Simulation summary

With DFT-LDA, we obtain for hexagonal RbBC [#194] a lowest optical phonon at the zone centre (negative if imaginary) of 65.02 cm⁻¹.